DFT results

According to PBEsol, As1 Cs1 F4 in No. 5 has an arithmetic mean of the Voigt and Reuss shear moduli of 3.38 GPa, a Young's modulus (Voigt–Reuss–Hill average) of 9.36 GPa, a Poisson's ratio ν_H in the Hill approximation of 0.385, a longitudinal wave speed c_L in a polycrystal of 2.214 km/s and a transverse sound velocity v_t of the polycrystalline aggregate of 0.958 km/s. According to rev-vdW-DF2, scandium substituting for zirconium in WC-type ZrTe (1 in 18) (remark: doubtful: it includes the strain energy of another functional's geometry) has a ΔE_sub of -0.41 eV. According to HSE06, a (110)-oriented Hf1 Mn2 Nb1 surface in No. 225 (4.3 Å film) has a near-Fermi-level density of states (DOS, window half-width ≈ 0.2 eV) of 0.555 states/eV per atom, a near-E_F spin polarization of 2.77 % and a maximum local spin moment of 3.346 Bohr magnetons. At the PBEsol level, a (112̄0)-oriented Al1 In4 P4 Sb1 surface in No. 8 (6.3 Å film) shows an E_vac − E_VBM of 5.10 eV. According to HSE06, the (001) surface of LuSn2 in Cmcm (6.4 Å film) has a near-Fermi-level density of states (DOS, window half-width ≈ 0.2 eV) of 0.612 states/eV per atom. At the HSE06 level, neutral cadmium on the mercury site in ordered Cd₀.₅Hg₀.₅S in No. 122 (32-atom cell) shows a computed largest eigenvalue gap in the neighborhood of the Fermi level of 1.335 eV and a computed occupied-unoccupied gap of 1.335 eV. At the HSE06 level, a (010)-oriented C1 Ge4 Sn1 surface in No. 8 (5.7 Å film) (remark: doubtful: it includes the strain energy of another functional's geometry) shows a surface formation energy of 0.95 J/m^2. At the PBEsol+DMFT level, a (101̄0)-oriented C1 Mn2 Zn1 surface in No. 194 (7.3 Å film) shows a maximum long-time d-shell magnetic moment in the paramagnetic phase of 3.357 Bohr magnetons and an instantaneous d-shell moment (maximum over sites) of 3.553 Bohr magnetons. According to LDA, Bi1 Ca1 O6 Sb1 in No. 149 has a formation energy from the elements of -1.82 eV atom⁻¹. At the PBEsol level, Al5 Co2 Cu1 Pt1 Ru1 in No. 8 shows a mean atomic volume of 13.8 Å^3/atom. At the PET-MAD-S 1.6 (machine-learned potential) level, a neutral Sn vacancy in La4Ga3Sn in Pmm2 (32-atom cell, from the pure elements) shows an E_f of 2.65 eV. At the optB88-vdW level, a (100)-oriented Cd1 Cl4 K2 surface in No. 12 (22.9 Å film) shows an E_vac − E_VBM of 6.30 eV. At the r2SCAN level, a (11-20) film of C2 Ta1 W1 (about 7 Å thick) shows a vacuum work function of 4.44 eV. At the vdW-DF2 level, a (010)-oriented Nb1 O2 surface in No. 2 (8.6 Å film) (remark: doubtful: it includes the strain energy of another functional's geometry) shows a surface formation energy of 1.03 J/m^2. At the r2SCAN level, a neutral nitrogen-site vacancy (site 5 of 5) in C1 Hf3 N5 Zr3 in No. 156 (36-atom cell) shows a near-Fermi-level density of states (DOS, window half-width ≈ 0.4 eV) of 0.260 states/eV per atom. At the MACE-MPA-0 (machine-learned potential) level, ordered AlAs₀.₂Sb₀.₈ in No. 44 (remark: without LO-TO splitting) shows a highest-frequency Γ mode without LO–TO splitting of 302 cm^-1. According to PET-OMat-S (machine-learned potential), ordered GaP₀.₅Sb₀.₅ in No. 12 (remark: doubtful) has a mean atomic volume of 20.7 Å^3/atom. According to BEEF-vdW, Co2 Ge1 Si1 W1 in No. 63 has a near-Fermi-level density of states (DOS, window half-width ≈ 0.4 eV) of 0.813 states/eV per atom, an arithmetic mean of the Voigt and Reuss shear moduli of 43.92 GPa, a Young's modulus (Voigt–Reuss–Hill average) of 123.0 GPa, a highest Γ-point phonon frequency of the simulation cell of 488.6 cm^-1, a Poisson's ratio ν_H in the Hill approximation of 0.400 and a longitudinal wave speed c_L in a polycrystal of 5.072 km/s. At the rev-vdW-DF2 level, a (110)-oriented Al1 Nb2 Ta1 surface in No. 123 (11.9 Å film) shows a vacuum work function of 5.04 eV. According to r2SCAN, neutral tin on the antimony site in La3 Sb2 Sn1 in No. 71 (30-atom cell) has an average outward displacement of the defect's nearest neighbors of 0.033 Å and a largest displacement of a host atom of 0.041 Å. At the HSE06 level, iodine substituting for bromine in Ba3 Br1 In1 Se4 in No. 69 (1 in 4) shows a ΔE_sub of 0.80 eV. According to r2SCAN, a (112̄0)-oriented ordered K₁.₅Na₁.₅Bi surface in No. 156 (14.1 Å film) has an E_vac − E_VBM of 2.71 eV. According to r2SCAN+rVV10, Li1 Mn2 Se6 Zr1 in No. 164 has a length of lattice vector a of 3.690 Å and a unit-cell parameter c of 18.18 Å. At the r2SCAN level, a (010)-oriented F3 In2 surface in No. 12 (8.6 Å film) shows a surface formation energy of 0.31 J/m^2.